Computed values

| Compound | Symmetry | Method | Result |
|---|---|---|---|
| beta-Na2S2 | - | r²SCAN | mean electron effective mass 0.57 electron masses |
| Na2ZnNiF6 | P21/c | r²SCAN+U | field gradient Vzz (Na) -0.63 ×10²¹ V/m²; field gradient's asymmetry (Na) 0.48; quadrupole coupling size (Na) 1.58 MHz; highest NQR line (Na) 0.818 MHz; field gradient Vzz (Zn) -0.42 ×10²¹ V/m²; field gradient's asymmetry (Zn) 0.84 |
| Ag3V4O12 | P1 | HSE06 | sizes of the largest moments within atomic spheres (Ag) 0.47 μB; sizes of the largest moments within atomic spheres (O) 0.14 μB |
| Mg2B | R3m | r²SCAN | bulk modulus 68 GPa |
| Rb2NbCl4F2 | C2/m | r²SCAN+rVV10 | hole mass (along b) 46 m_e |
| MgCuAs2 | Fmmm | r²SCAN | permittivity at 633 nm (ε1) -3.5; permittivity at 633 nm (ε2) 8.0 |
| Ni2PtP | Cmcm | r²SCAN | volume 12 Å³ per atom |
| Ti2FeIr9 | P4/mmm | r²SCAN | shear modulus 177 GPa; Young's modulus 446 GPa; Poisson ratio 0.26; density 18.4 g/cm³; hydrostatic bulk modulus 316 GPa; universal anisotropy index 0.70 |
| ordered LiBr0.5Cl0.5 | P-4m2 | r²SCAN shifted to the HSE06 gap | refractive index at long wavelengths 1.62; electronic permittivity 2.64; refractive index at 589 nm 1.64; birefringence at long wavelengths 0.003; birefringence at 589 nm 0.003; Abbe number 45 |
| Fe13Co3 | Amm2 | r²SCAN | formation energy -0.1 eV per atom |
| Ba2PdZn6Ga | R-3m | r²SCAN | electrons per atom (filled shells, Ga 4s) 1.6; band centre from the Fermi level (filled shells, Ga 4s) -6.35 eV; electrons per atom (filled shells, Ga 4p) 3.6; band centre from the Fermi level (filled shells, Ga 4p) -2.57 eV |
| AgTiTe3 | P21/m | r²SCAN+rVV10 | nearest neighbours (Ag–Te) 2.74 Å; nearest neighbours (Ti–Te) 2.74 Å |